At the rev-vdW-DF2 level, the reaction Al(dmap)I* → AlI* + dmap* on Al-terminated NiAl(100) (dmap: 1-dimethylamino-2-propoxide) (remark: the barrier may be far too high, as the path may not begin at the reactant's lowest pose; DFT didn't follow the whole path) shows a d(Al–O) at the transition state for the bond being cleaved of 2.61 Å, a modulus of the imaginary harmonic frequency of the transition structure on a rigid slab of 125 cm-1, a net Bader charge on the adsorbate in the activated complex of -1.40 e and a ZPE correction to Ea,fwd of -0.03 eV.